Computed values

1. bare (100)-oriented silicon surface with asymmetric dimers in a primitive (2×2) pattern, surface Si atom (bonded to 3 Si, and to Al of the adsorbate; 0.3 Å below the adsorbate-free surface's top heavy atom) beside reacted AlMeCl2 (split into AlCl2 (on Si) and CH3 (on Si)), coverage 0.85 per nm²: HSE06 ΔSCF on r2SCAN+rVV10 geometries (remark: its lab check passed, but had no case like this; other products may be lower) core-level Si 2p3/2 binding energy (from the vacuum level of the adsorbate-free surface, calibrated to one measured line) 104.45 eV, core-level Si 2p3/2 binding-energy shift (relative to the substrate's own line) 0.16 eV